Calculated properties

When Hf3TaPt4Si4 (Pm) is calculated with PET-OMAD-S (machine-learned potential), the mean atomic volume is 16 Å³/atom. We ran PBEsol on Rh2O3(II)-type gallia and found that its calculated bandgap energy is 2.4 eV. Experiment gives Ga2O3 (C2/m) a band gap of 4.8 eV (approximate). We ran MGGAC on trigonal Zn₃CdS₂Te₂ (#156) and found that its CBM effective mass is 0.21 m_e. When trigonal beryllium mercury zinc telluride Be₂HgZnTe₄ (112̄0) (#156) (6.3 Å thick film) is calculated with PET-MAD-S 1.6 (machine-learned potential), the surface energy is 0.2 J/m². When a (001) slab of yttrium manganese germanide YMnGe (ca. 14 Å thick, in the ordered crystal's own setting) is calculated with HSE06, the DOS within ~0.2 eV of EF is 0.251 states/eV per atom, the spin polarization ratio near the Fermi energy is -44.14 % and the largest local spin magnetic moment μ_spin is 3.897 μB. We ran PBEsol on Cu6InSn (P-6m2) and found that its bulk modulus K is 128 GPa. When AlIn2N2P (Imm2) is calculated with HSE06, the mean atomic volume is 17 Å³/atom. We ran HISS on Pd2AgSn4 (R-3m) and found that its calculated bandgap energy is 0.0 eV. When tetragonal strontium palladium silicide SrPd₄Si₄ (101) (#87) (8.0 Å thick film) is calculated with HSE06 (remark: doubtful: it includes the strain energy of another functional's geometry), the surface energy is 1.3 J/m². When triclinic Ag₈Te₂₃SI₈ (#1) is calculated with HSE06, the unit cell dimension a is 10.37 Å, the lattice parameter b is 10.16 Å and the c lattice constant is 16.32 Å. When Mg substituting for Ge in cristobalite-like GeSe2 (I-42d) (25% Mg) is calculated with HSE06, the calculated largest spacing between adjacent energy levels near the Fermi level is 1.579 eV and the calculated gap between the highest occupied and lowest unoccupied levels is 1.579 eV. Experimentally, undoped GeSe2 (amorphous) has an optical gap of 2.1 eV (298 K). We ran SevenNet-l3i5 (machine-learned potential) on Nb3Hf2VGeSi2 (Amm2) and found that its mean atomic volume is 17 Å³/atom.